Compound & Case & Method & Remark & Result \\
\hline
rhodium deposition on rhodium (111) via thermal ALD half-cycles of Rh(acac)(1,5-cod) and N$_2$H$_4$ & doses: 10 Pa for 2 s then 100 Pa for 10 s, with 5 s purges, acac: acetylacetonate, cod: 1,5-cyclooctadiene & a mean-field microkinetic model on rev-vdW-DF2 (worse than guessing on published processes) & this model missed its lab check; the model has no sink for the precursor's carbon, so any that stays limits growth; rests on which adsorbates are assumed to crowd each other; the precursor may go on decomposing, so the real window may end far lower; the film may be impure & low-temperature edge of the ALD window for temperatures scanned from 50 to 400 °C 325 °C \\
thermal ALD recipe for PtSi (pulse order: Pt(PF$_3$)$_4$, SiH$_4$, H$_2$) on PtSi(011) with Si surface termination (b < a < c cell) & doses: 10 Pa for 2 s then 100 Pa for 10 s then 100 Pa for 10 s, with 5 s purges & a mean-field microkinetic model on rev-vdW-DF2 (worse than guessing on published processes) & this model missed its lab check; growth from the precursor alone may be false; its growth probably isn't truly self-limited; saturation is unsure, as dense layers rebuild the surface; rests on which adsorbates are assumed to crowd each other; the precursor may go on decomposing, so the real window may end far lower & low-temperature edge of the ALD window for temperatures scanned from 50 to 400 °C 225 °C; top of the ALD temperature window over a 50 to 400 °C sweep 225 °C \\
ABC-type thermal ALD of Mo on Mo(110) (A = Mo(C$_6$H$_6$)$_2$, B = O$_2$, C = CH$_3$OH) & doses: 10 Pa for 2 s then 100 Pa for 10 s then 100 Pa for 10 s, with 5 s purges & a mean-field microkinetic model on rev-vdW-DF2 (worse than guessing on published processes) & this model missed its lab check; the model has no sink for the precursor's carbon, so any that stays limits growth; saturation is unsure, as dense layers rebuild the surface; rests on which adsorbates are assumed to crowd each other; the precursor may go on decomposing, so the real window may end far lower; the film may be impure; near this end, growth that counts as self-limited may still rise with the dose & low-temperature edge of the ALD window for temperatures scanned from 50 to 400 °C 325 °C \\
thermal ALD of iridium films on Ir(111) from Ir(CH$_2$CHCH$_2$)$_3$, with H$_2$O$_2$ as the second reactant & doses: 10 Pa for 2 s then 100 Pa for 10 s, with 5 s purges & a mean-field microkinetic model on optB88-vdW//rev-vdW-DF2 (worse than guessing on published processes) & this model missed its lab check; the precursor already loosens a ligand as it lands; the model has no sink for the precursor's carbon, so any that stays limits growth & low-temperature edge of the ALD window for temperatures scanned from 50 to 400 °C 200 °C \\
thermal Ru ALD on the Ru(10-15) surface with bis(cyclopentadienyl)ruthenium as precursor and O$_3$ followed by H$_2$ as co-reactants & doses: 10 Pa for 2 s then 100 Pa for 10 s then 100 Pa for 10 s, with 5 s purges & a mean-field microkinetic model on rev-vdW-DF2 (worse than guessing on published processes) & this model missed its lab check; every site acts as a step edge in the model; the precursor already loosens a ligand as it lands; the model has no sink for the precursor's carbon, so any that stays limits growth; the precursor may go on decomposing, so the real window may end far lower; the film may be impure & low-temperature edge of the ALD window for temperatures scanned from 50 to 400 °C 175 °C \\
thermal ALD of RhAl on Al/Rh-terminated RhAl(110) using Rh(CH$_2$CHCH$_2$)(CO)$_2$, Al(CH$_3$)$_2$Cl and H$_2$ in sequence & doses: 10 Pa for 2 s then 100 Pa for 10 s then 100 Pa for 10 s, with 5 s purges & a mean-field microkinetic model on rev-vdW-DF2 (worse than guessing on published processes) & this model missed its lab check; the model has no sink for the precursor's carbon, so any that stays limits growth; the precursor may go on decomposing, so the real window may end far lower; the film may be impure; the window has gaps & low-temperature edge of the ALD window for temperatures scanned from 50 to 400 °C 175 °C \\
thermal ALD of CoSi2 on Si-terminated CoSi2(111) from Co(tmeda)Cl2, then Si2H6 & doses: 10 Pa for 2 s then 100 Pa for 10 s, with 5 s purges, tmeda: tetramethylethylenediamine & a mean-field microkinetic model on r²SCAN+rVV10//rev-vdW-DF2 (worse than guessing on published processes) & this model missed its lab check; growth from the precursor alone may be false; the precursor already loosens a ligand as it lands; the model has no sink for the precursor's carbon, so any that stays limits growth; some by-products' volatility is assumed; saturation is unsure, as dense layers rebuild the surface; a dose's limit may be the assumed depth at some temperatures & low-temperature edge of the ALD window for temperatures scanned from 50 to 400 °C 200 °C \\
thermal ALD of WSi2 on the Si-terminated (112) face of WSi2 in its tetragonal structure (WBr5 pulse, then SiH4 pulse, then H2 pulse) & doses: 10 Pa for 2 s then 100 Pa for 10 s then 100 Pa for 10 s, with 5 s purges & a mean-field microkinetic model on optB88-vdW//rev-vdW-DF2 (worse than guessing on published processes) & this model missed its lab check; growth from the precursor alone may be false; some by-products' volatility is assumed; saturation is unsure, as dense layers rebuild the surface; a dose's limit may be the assumed depth at some temperatures & low-temperature edge of the ALD window for temperatures scanned from 50 to 400 °C 300 °C; top of the ALD temperature window over a 50 to 400 °C sweep 375 °C \\
RhSi deposition by thermal ALD on (011)-oriented, silicon-terminated RhSi (isostructural with MnP, b < a < c) exposed to cyclopentadienylbis(ethene)rhodium and then SiH$_3$Cl in each cycle & doses: 10 Pa for 2 s then 100 Pa for 10 s, with 5 s purges & a mean-field microkinetic model on optB88-vdW//rev-vdW-DF2 (worse than guessing on published processes) & this model missed its lab check; the model has no sink for the precursor's carbon, so any that stays limits growth; some by-products' volatility is assumed & low-temperature edge of the ALD window for temperatures scanned from 50 to 400 °C 400 °C \\
thermal-mode ALD of Mo$_3$Si, step 1 MoBr$_4$, step 2 Si$_2$Cl$_6$, step 3 H$_2$, on the Si-terminated Mo$_3$Si(110) growth surface & doses: 10 Pa for 2 s then 100 Pa for 10 s then 100 Pa for 10 s, with 5 s purges & a mean-field microkinetic model on optB88-vdW//rev-vdW-DF2 (worse than guessing on published processes) & this model missed its lab check; growth from the precursor alone may be false; a dose's limit may be the assumed depth at some temperatures & low-temperature edge of the ALD window for temperatures scanned from 50 to 400 °C 175 °C; top of the ALD temperature window over a 50 to 400 °C sweep 300 °C \\
thermal ALD of NiSi2 on Si-terminated NiSi2(111) from NiCl2, then Si2H6 & doses: 10 Pa for 2 s then 100 Pa for 10 s, with 5 s purges & a mean-field microkinetic model on r²SCAN+rVV10//rev-vdW-DF2 (worse than guessing on published processes) & this model missed its lab check; growth from the precursor alone may be false; some by-products' volatility is assumed; saturation is unsure, as dense layers rebuild the surface; a dose's limit may be the assumed depth at some temperatures & low-temperature edge of the ALD window for temperatures scanned from 50 to 400 °C 275 °C; top of the ALD temperature window over a 50 to 400 °C sweep 400 °C \\
CoSi thermal ALD recipe (substrate: Co/Si-terminated CoSi(100), pulse order: Co(acac)3, SiCl$_4$, H$_2$) & doses: 10 Pa for 2 s then 100 Pa for 10 s then 100 Pa for 10 s, with 5 s purges, acac: acetylacetonate & a mean-field microkinetic model on optB88-vdW//rev-vdW-DF2 (worse than guessing on published processes) & this model missed its lab check; the model has no sink for the precursor's carbon, so any that stays limits growth; some by-products' volatility is assumed & low-temperature edge of the ALD window for temperatures scanned from 50 to 400 °C 350 °C \\